{"formula": "TiNiIn", "sg": "Amm2", "xc": "PBE", "remark": "doubtful: it includes the strain energy of another functional's geometry", "heat of formation [eV atom⁻¹]": -0.06}
{"formula": "AuPb2Sn2", "sg": "Ccc2", "xc": "PBEsol", "V/N [Å³/atom]": 26.6}
{"formula": "B2 ruthenium aluminide", "sg": "Pm-3m", "case": "-1.5% uniaxial strain along [001]", "xc": "LDA", "minimum optical phonon frequency ω_min at the Γ point (imaginary modes negative) [1/cm]": 324.1}
{"formula": "HfWMo2N4", "sg": "P3m1", "case": "at 10 GPa", "xc": "PBEsol", "V/N [Å³/atom]": 10.0}
{"formula": "zinc silicon nitride", "sg": "P3m1", "case": "+1.5% biaxial strain in the (0001) plane", "xc": "MACE-MPA-0 (machine-learned potential)", "minimum optical phonon frequency ω_min at the Γ point (imaginary modes negative) [1/cm]": 163.3}
{"formula": "ZrTiO4", "sg": "Pmn21", "case": "+2.25% shear strain between [100] and [010]", "xc": "r²SCAN", "electron effective mass m* [m0]": 1.01}
{"formula": "CoFePtNi", "sg": "Pmmm", "xc": "PBE", "heat of formation [eV atom⁻¹]": -0.15}
{"formula": "spinel zinc indate", "sg": "Fd-3m", "case": "-2.4% uniaxial strain along [001]", "xc": "WC", "strain energy per atom [meV atom⁻¹]": 2.833, "uniaxial stress (tension positive) [GPa]": -2.810}
{"formula": "CdZn4SSe4", "sg": "Imm2", "xc": "HSEsol", "calculated band gap [eV]": 2.17}
{"formula": "Gd3Au3Ga8", "sg": "Immm", "xc": "PBE+U", "lattice constant a [Å]": 4.365, "b-axis lattice constant [Å]": 9.732, "c-axis length [Å]": 12.86}
{"formula": "CsPbF2I", "sg": "Pmmm", "xc": "PBE+D3(BJ)", "calculated direct band gap [eV]": 3.164}
{"formula": "InScO3", "sg": "P3m1", "case": "+1.2% biaxial strain in the (11-20) plane", "xc": "r²SCAN", "lattice constant a [Å]": 3.405, "c-axis length [Å]": 6.035, "crystallographic density Dx [g/cm3]": 5.762, "mean NN distance [Å]": 2.122, "minimum distance from O to its nearest neighbors [Å]": 2.000, "d_max from O to its first coordination shell [Å]": 2.949}
{"formula": "P-gold(I) bromide", "case": "-1.6% biaxial strain in the (001) plane", "xc": "PBE+D3(BJ)", "strain component in the direction normal to (001) [%]": 2.051}
{"formula": "m-zirconia", "xc": "BLYP", "remark": "doubtful", "harmonic average of the effective mass of holes over crystal directions [m0]": 2.721}
{"formula": "Rb4SnPtBr12", "sg": "P-3m1", "xc": "PBE", "electron effective mass m* [m0]": 0.59}
{"formula": "Ta3WSi2", "sg": "C2", "xc": "LDA", "calculated band gap [eV]": 0.00}
{"formula": "CdCuMnO4", "sg": "Cmcm", "xc": "PBE+U", "heat of formation [eV atom⁻¹]": -1.23}
{"formula": "GaAl2N3", "sg": "P3m1", "xc": "PBE+D3", "remark": "doubtful", "harmonic average of the effective mass of holes over crystal directions [m0]": 0.574}
{"formula": "HZO", "sg": "I41/a", "case": "+3% biaxial strain in the (001) plane", "xc": "r²SCAN", "remark": "doubtful", "harmonic average of the effective mass of holes over crystal directions [m0]": 1.373}
{"formula": "Ni9Sn2Sb", "sg": "I4/mmm", "case": "-1.5% uniaxial strain along [100]", "xc": "PBE", "c-axis length [Å]": 21.87, "crystallographic density Dx [g/cm3]": 9.465, "mean NN distance [Å]": 2.603, "minimum distance from Sn to its nearest neighbors [Å]": 2.617, "d_max from Sn to its first coordination shell [Å]": 2.668, "strain averaged over the two transverse directions [%]": 0.585}
{"formula": "SnGe2Te3", "sg": "Immm", "xc": "PBEsol", "heat of formation [eV atom⁻¹]": -0.14}
{"formula": "GeZnO2", "sg": "Pmn21", "xc": "MACE-MPA-0 (machine-learned potential)", "remark": "without LO-TO splitting", "highest-frequency Γ mode without LO–TO splitting [1/cm]": 567}
{"formula": "Cr2HfO5", "sg": "C2/c", "xc": "r²SCAN", "total magnetic moment per atom [μB/atom]": 0.75}
{"formula": "NiCo3Si8", "sg": "R-3m", "case": "at 4 GPa", "xc": "LDA", "calculated band gap [eV]": 0.00}